Computed values

orthorhombic BaCu2Se2 ((001)-plane biaxial strain: +1.5%) was studied in DFT (PBEsol), where its hole eff. mass (directional harmonic avg.) equals 0.290 mₑ, its median optical transition energy equals 3.609 eV, its ΔE vs. the undeformed cell equals 3.087 meV/atom and its mean in-plane stress (negative in compression) equals 1.617 GPa.
Within vdW-DF, monoclinic ordered Cd0.8Zn0.2S0.2Te0.8 [Cm, no. 8] is found to have a hole eff. mass (directional harmonic avg.) of 0.136 mₑ.
tetragonal Ba4PbBr10 [I4/m, no. 87] was studied in AM05 (remark: doubtful), where its hole eff. mass (directional harmonic avg.) equals 0.948 mₑ.
Within HSE06 hybrid DFT, Ba2AlNbO6 [Fm-3m] (-1% biaxial strain in the (111) plane) (remark: doubtful: the result may have an error that comes from the set-up or the analysis) is found to have a hole eff. mass (directional harmonic avg.) of 1.211 mₑ.
Within HLE17, rhombohedral MgZnPbCrO6 [R3, no. 146] is found to have a hole eff. mass (directional harmonic avg.) of 1.456 mₑ.
tetragonal AgAlSiTe4 [I-4, no. 82] (+1.6% strain applied along the [001] axis) was studied in SCAN+rVV10, where its hole eff. mass (directional harmonic avg.) equals 0.290 mₑ, its ΔE vs. the undeformed cell equals 0.759 meV/atom and its uniaxial normal stress (compression negative) equals 0.537 GPa.
Within DFT (PBEsol), CsMgIrCl6 [P312] (remark: doubtful) is found to have a hole eff. mass (directional harmonic avg.) of 3.254 mₑ.
Within r2SCAN meta-GGA, monoclinic ordered BeHg0.5Zn0.5Te0.5Se1.5 [Cm, no. 8] ((001)-plane biaxial strain: -0.8%) is found to have a hole eff. mass (directional harmonic avg.) of 0.340 mₑ, a ΔE vs. the undeformed cell of 1.063 meV/atom and a mean in-plane stress (negative in compression) of -0.910 GPa.
Within r2SCAN meta-GGA, rhombohedral K2BaSnI6 [R3, no. 146] (P = 1 GPa) (remark: doubtful) is found to have a hole eff. mass (directional harmonic avg.) of 1.824 mₑ.
Within r²SCAN+rVV10, cytosine monohydrate (C4H7N3O2) [P2_1/c, no. 14] is found to have a hole eff. mass (directional harmonic avg.) of 4.284 mₑ.
bromoform (CHBr3) [P6_3, no. 173] (P = 4 GPa) was studied in DFT-LDA (remark: doubtful), where its hole eff. mass (directional harmonic avg.) equals 1.532 mₑ.
Within r2SCAN meta-GGA, cubic YRhZn4 [F-43m, no. 216] is found to have a hole eff. mass (directional harmonic avg.) of 0.140 mₑ and a median optical transition energy of 2.187 eV.
Within r2SCAN meta-GGA, 2H-strontium nickelate ((11-20)-plane biaxial strain: +1.6%) (remark: doubtful) is found to have a hole eff. mass (directional harmonic avg.) of 3.796 mₑ.
Within HSE06+D3, trigonal ZrP2O6H2 [P-3m1, no. 164] ((0001)-plane biaxial strain: -1.6%) (remark: doubtful) is found to have a hole eff. mass (directional harmonic avg.) of 1.797 mₑ.
Within MN12-SX, cubic WO3 (tungsten trioxide) [Pm-3m, no. 221] (P = 5 GPa) (remark: doubtful) is found to have a hole eff. mass (directional harmonic avg.) of 1.585 mₑ.
tetragonal MgIn2SiN4 [I-42m, no. 121] ((001)-plane biaxial strain: +1.6%) was studied in r2SCAN meta-GGA, where its hole eff. mass (directional harmonic avg.) equals 0.910 mₑ, its ΔE vs. the undeformed cell equals 3.204 meV/atom and its mean in-plane stress (negative in compression) equals 2.533 GPa.
tetragonal CaB2S4 [I4/m, no. 87] was studied in DFT (PBEsol), where its hole eff. mass (directional harmonic avg.) equals 0.953 mₑ.
Within HSE06 hybrid DFT, tetragonal Na3NbO8 [I-42m, no. 121] (remark: doubtful) is found to have a hole eff. mass (directional harmonic avg.) of 6.128 mₑ.
rhombohedral Cd2ScBiO6 [R3, no. 146] was studied in DFT (PBEsol), where its hole eff. mass (directional harmonic avg.) equals 2.556 mₑ.
rhombohedral SrCdS2O8 [R-3, no. 148] (fixed SrMgS2O8 cell) was studied in r2SCAN meta-GGA (remark: doubtful), where its hole eff. mass (directional harmonic avg.) equals 2.845 mₑ.
Within DFT (PBEsol), In2S3 [R-3c] (-0.5% uniaxial strain along [11-20]) is found to have a hole eff. mass (directional harmonic avg.) of 0.664 mₑ, a ΔE vs. the undeformed cell of 0.140 meV/atom and a uniaxial normal stress (compression negative) of -0.385 GPa.
tetragonal Rb5AgO2Te [P4/mmm, no. 123] was studied in r2SCAN meta-GGA (remark: doubtful), where its hole eff. mass (directional harmonic avg.) equals 2.124 mₑ.
Within optB88-vdW, monoclinic W3SSe5 [Cm, no. 8] is found to have a hole eff. mass (directional harmonic avg.) of 0.828 mₑ.
Pb2KCuS2F2 [P-4m2] was studied in DFT (PBEsol) (remark: doubtful), where its hole eff. mass (directional harmonic avg.) equals 1.103 mₑ.
Within r2SCAN meta-GGA, Ag2CdSiS2Se2 [C2] (+1.6% biaxial strain in the (001) plane, other dimensions held) is found to have a hole eff. mass (directional harmonic avg.) of 1.069 mₑ, a median optical transition energy of 5.366 eV, a ΔE vs. the undeformed cell of 4.230 meV/atom and a mean in-plane stress (negative in compression) of 1.844 GPa.
Within r2SCAN meta-GGA, scheelite-type calcium molybdate (remark: doubtful) is found to have a hole eff. mass (directional harmonic avg.) of 2.156 mₑ.
Within r2SCAN meta-GGA, hexagonal SrPtO3 [P6_3/mmc, no. 194] is found to have a hole eff. mass (directional harmonic avg.) of 1.770 mₑ.
Within rVV10, triclinic C12H14N4O6Cd [P-1, no. 2] (remark: doubtful) is found to have a hole eff. mass (directional harmonic avg.) of 2.966 mₑ.
Within r2SCAN meta-GGA, orthorhombic HHgOF [Pmn2_1, no. 31] (remark: doubtful) is found to have a hole eff. mass (directional harmonic avg.) of 1.429 mₑ.
Within TASK, monoclinic Ga2Al2NP3 [Cm, no. 8] is found to have a hole eff. mass (directional harmonic avg.) of 0.307 mₑ.
chlorothiazide (C7H6ClN3O4S2) [P1, no. 1] ((001)-plane biaxial strain: +1.5%) was studied in DFT-LDA (remark: doubtful), where its hole eff. mass (directional harmonic avg.) equals 5.828 mₑ.
cubic Rb2PdH6 [Fm-3m, no. 225] was studied in vdW-DF-C09 (remark: doubtful), where its hole eff. mass (directional harmonic avg.) equals 4.629 mₑ.